DFT results

- Hf$_2$CoIn (C2/m): r2SCAN+rVV10 bulk modulus B 117 GPa